| formula | case | method | remark | result |
|---|---|---|---|---|
| amorphous SiO2 with 4.1 OH/nm², functionalized by O-H* + MoOF4 → O-MoOF3* + HF | reaction MoOF3* + H2 → MoHF3(OH)*, 1.45 nm² cell, gas at 10 Pa | transition-state theory on HSE06-D3(BJ)//r²SCAN+rVV10 | not checked against measurements; one patch of a glass that a learned potential made; the slab has a lower form; with estimated vibrations | log10 of the rate constant of the reaction from the adsorbed state in s⁻¹ (250 °C) -13.8 |
| O in place of one Cu atom in the top plane of the Cu(100) surface | O relaxes off the site | r²SCAN+rVV10 on rescaled rev-vdW-DF2 geometries | the same calculation in rev-vdW-DF2 missed its lab check on pure metals | substitution energy (O taken from gaseous H2O minus H2, Cu returned to solid Cu) 0.78 eV; segregation energy (from the like site 5.4 Å deep, negative if this site is favored) -1.89 eV |
| Mg in place of one Co atom 0.2 Å below the Al/Co-terminated CoAl(110) surface | Mg relaxes off the site | rev-vdW-DF2 | this method missed its lab check on pure metals | substitution energy (Mg taken from solid Mg, Co returned to ferromagnetic solid Co) -0.12 eV; segregation energy (from the like site 4.1 Å deep, negative if this site is favored) -2.53 eV |
| reactant complex of the gas-phase ligand exchange Ir(CH2CHCHCH2)Cp + AlH3 → IrH(CH2CHCHCH2) + AlH2Cp | singlet | ωB97X-D3(BJ) | - | entropy at 298 K and 1 bar relative to the separated reactants -158.5 J/(mol K); Ir-Al distance (additional bond between the two reactants) 2.68 Å; Ir-Al Mayer bond order (additional bond between the two reactants) 0.41; total Hirshfeld charge on the first reactant's atoms 0.41 e |
| the reaction 7/6 [Al(N(CH3)2)3]2(g) + TiCl4(g) → TiAl(s) + 4/3 AlCl3(g) + 7/2 HN(CH3)2(g) + 7/2 CH3NCH2(g) | - | ωB97M(2) with measured sublimation enthalpies and rev-vdW-DF2's formation energy of the solid | the same calculation in ωB97M-V missed its lab check | reaction enthalpy at 298 K 7.60 eV |
| porous OSG (SiCOH) with CH3/Si = 2/3 (Si27C18O45H54 cell) | one N2 molecule, at one cell's bottleneck, centred 2.7 Å from the nearest atom of the undisturbed glass, closest contact N to H 2.87 Å | transition-state theory on r²SCAN+rVV10 | not checked against measurements; the glass is a bond-switching model; may be far too high, as there is hardly a barrier; the top is approximate, as no saddle converged; uncertain by an order of magnitude or more; a real film may be far more permeable | log10 of the permeability in mol/(m s Pa) (that cell's, dilute gas, 25 °C) -11.1; log10 of the permeability in mol/(m s Pa) (that cell's, dilute gas, 200 °C) -11.8; log10 of the permeability in mol/(m s Pa) (that cell's, dilute gas, 400 °C) -12.1 |
| amorphous TiO2 surface with an OH density of 4.1 nm⁻² | reaction O-[C4H12NSi]* + MoCl5 → O-MoCl4* + [C4H12NSi]Cl* at a full inhibitor layer of bis(dimethylamino)dimethylsilane (bound by SiMe2(NMe2)2 + H* → SiC4H12N* + C2H7N; 2.0 per nm²), 1.46 nm² cell, gas at 10 Pa | transition-state theory on r²SCAN+rVV10 | not checked against measurements; one patch of a glass that a learned potential made; the adsorbed precursor is ionized, so this holds only at about one per cell; with estimated vibrations | log10 of the prefactor of the reaction from the adsorbed state in s⁻¹ (400 °C) 12.6; log10 of the rate constant of the reaction from the adsorbed state in s⁻¹ (400 °C) 5.9 |
| ψ-Au3In2 | r2SCAN structure | r²SCAN + SOC + Boltzmann transport with a constant relaxation time | the same calculation in r2SCAN missed its lab check on Hall coefficients for a constant mean free path; the lattice has imaginary phonons at 295 K in one or more functionals | ordinary weak-field Hall coefficient at 295 K (negative if electron-like) (field along a) 1.07 ×10⁻¹⁰ m³/C; ordinary weak-field Hall coefficient at 295 K (negative if electron-like) (field along c) 1.14 ×10⁻¹⁰ m³/C; ordinary weak-field Hall coefficient at 295 K (negative if electron-like) (averaged over directions) 1.10 ×10⁻¹⁰ m³/C |
| a-InZnO (In:Zn = 2:1) | Zn atom (bonded to 4 O; 3.79 Å from the defect) at an O vacancy holding two H (charge 0; as two H on metals; the missing O was bonded to 4 In; nearest metals In at 2.1 Å, In at 2.2 Å, In at 2.7 Å, In at 3.0 Å and In at 3.5 Å) | r2SCAN meta-GGA | such values missed their lab check; a learned potential made the glass; the structure isn't a minimum in HSE06 | quadrupole coupling C_Q of ⁶⁷Zn -11.2 MHz; field-gradient asymmetry η 0.32 |
| a-InGaZnO4 (cooling rate 3 K/ps) | Ga atom (bonded to 4 O; to 5 O without the defect; 2.53 Å from the defect) at an O vacancy (charge +2; the missing O was bonded to 1 In, 2 Ga and 1 Zn; nearest metals In at 2.2 Å, Zn at 2.4 Å, Ga at 2.5 Å, Ga at 2.8 Å and In at 3.1 Å) | r2SCAN meta-GGA | not checked against measurements; a learned potential made the glass; without the cell's charged background, about 0.2 eV higher per unit of positive charge; with the core hole its sign may differ | initial-state Ga 1s binding-energy shift (relative to its element's mean in the defect-free film) -0.12 eV; initial-state Ga 1s binding-energy shift (relative to the same atom without the defect) -0.01 eV |
| splitting of chemisorbed CH3O into adsorbed HCHO and a hydrogen adatom on Si-terminated C54-type TiSi2(111) | - | harmonic transition-state theory on r²SCAN+rVV10//rev-vdW-DF2 | the same calculation in rev-vdW-DF2 missed its lab check on barriers | log10 of the forward rate constant in s⁻¹ (200 °C) -1.1; log10 of the forward rate constant in s⁻¹ (300 °C) 1.2; log10 of the forward rate constant in s⁻¹ (400 °C) 2.9; log10 of the backward rate constant in s⁻¹ (300 °C, per site at unit coverages) 4.6 |
| gaseous HfF2(NMe2)⁺ | singlet, cation of: (dimethylamido)difluorohafnium | ωB97X-D3(BJ) | - | Hf-F distance (center to ligand) 1.877 Å; Hf-N distance 1.938 Å; F-Hf-F angle 120 degrees; smallest F-Hf-N angle 109 degrees; largest F-Hf-N angle 110 degrees |
| SiFN(CH3)2* ⟶ SiN(CH3)2* + F* dissociation on the mixed Ru/Si-terminated (110) facet of RuSi (CsCl type) | - | RPBE//rev-vdW-DF2 | not checked against measurements | reaction energy (each species adsorbed separately) 0.38 eV |
| a-InZnO (In:Zn = 1:2) | O atom (bonded to 1 In and 3 Zn at 1.99 to 2.20 Å) (the lower in coupling of 2 such), defect-free, quenched sample 1 | HSE06 on r²SCAN geometries | such values missed their lab check; a learned potential made the glass | quadrupole coupling C_Q of ¹⁷O 2.51 MHz |
| a parallel bilayer of MoSe2 on WSe2 in AbA BcB stacking | sites lettered from the bottom, anions in capitals, strained to a common lattice, doped by two symmetric gates, carriers at 300 K, atoms held fixed | rev-vdW-DF2 with spin-orbit coupling | not checked against measurements | share of the carriers on layer 1 from the bottom with 0.3×10¹³ electrons per cm² 0.42; share of the carriers on layer 2 from the bottom with 0.3×10¹³ electrons per cm² 0.58; share of the carriers on layer 1 from the bottom with 1×10¹³ electrons per cm² 0.42; share of the carriers on layer 2 from the bottom with 1×10¹³ electrons per cm² 0.58; share of the carriers on layer 1 from the bottom with 3×10¹³ electrons per cm² 0.43; share of the carriers on layer 2 from the bottom with 3×10¹³ electrons per cm² 0.57 |
| gaseous Ru(cyclo[CH2CHCHCHCHCH])(PhEt) | PhEt: ethylbenzene | ωB97M-V//ωB97X-D3(BJ) | - | ground-state spin multiplicity 2 |
| the reaction Ir(cod)(Cp)* → Ir(cod)* + (Cp)* on Ir(111) | cod: 1,5-cyclooctadiene | rev-vdW-DF2 | the saddle is mainly another motion than the bond's breaking | Ir-C distance in the transition state (breaking bond) 2.24 Å; magnitude of the transition state's imaginary frequency (rigid slab) 68 cm-1; net Bader charge on the adsorbate in the transition state 0.40 e; zero-point correction to the forward barrier -0.03 eV |
| periodic stack of TiO2 and GeO2 (100) layers sharing one rutile lattice | 1 and 1 cation planes in turn, stress-free, space group Cmmm | DFT (PBEsol) | not checked against measurements | lowest zone-center optical phonon (12-atom cell, no LO-TO splitting) 96 cm-1; highest zone-center optical phonon (12-atom cell, no LO-TO splitting) 798 cm-1 |
| amorphous In-Ga-Zn oxide (In:Ga:Zn = 5:1:3) | O atom (bonded to 3 In and 1 Zn; 3.67 Å from the defect) at interstitial H (charge +1; as a hydroxyl; nearest metals Zn at 2.3 Å, In at 2.6 Å, In at 2.7 Å, In at 2.8 Å and In at 2.9 Å) | LAK on r²SCAN geometries | such values missed their lab check; a learned potential made the glass | quadrupole coupling C_Q of ¹⁷O 3.63 MHz |
| Mo(PhEt)2 adsorbed on Mo(321) | PhEt: ethylbenzene | optB88-vdW//rev-vdW-DF2 | the same calculation in rev-vdW-DF2 missed its lab check | adsorption energy (negative if bound) -5.53 eV; formation energy (against Mo(s), CH4(g) and H2(g)) 10.73 eV |
| A-lanthanum sesquioxide | La vacancy (V_{La}), charge 0, spin 1/2, about C1 symmetry, nucleus: O with 1 O at 1.33 Å and 5 La at 2.78 to 2.91 Å, 1.33 Å from the atom with the most spin | DD-PBE0 on HSE06 geometries | a lower, rearranged state exists; the state is in doubt; the sign means little, as η is near 1 | quadrupole coupling eQVzz/h of ¹⁷O -13.8 MHz |
| baddeleyite-type hafnium(IV) oxide | Si on the Hf site (Si_{Hf}), net spin 0 μB at charge 0 and 1 μB at charge -1, in a metastable form at charge 0 | HISS | this method missed its lab check | transition level above valence band (0/-1) 5.26 eV; transition level below conduction band (0/-1) 1.31 eV |
| gaseous BH(OtBu) | name: (tert-butoxo)hydridoboron | ωB97M-V without VV10//ωB97X-D3(BJ) | not checked against measurements | mean static electronic polarizability 10.9 Å³ |
| amorphous Ga-Zn oxide (Ga:Zn = 2:1) | O atom (neighbours Ga at 1.80 Å (which has 4 O), Zn at 1.89 Å (4 O), Zn at 1.93 Å (4 O); 3.23 Å from the defect) at interstitial H (charge -1; as H on metal; nearest metals Ga at 1.6 Å, Ga at 2.1 Å, Ga at 2.9 Å, Zn at 3.1 Å and Zn at 3.2 Å) | LAK ΔSCF on r²SCAN geometries | not checked against measurements; a learned potential made the glass; usually not the lowest form at this charge; includes a lasting rearrangement of the glass; without the cell's charged background, about 0.2 eV higher per unit of positive charge | core-level O 1s binding-energy shift (relative to its element's mean in the defect-free film) -0.87 eV |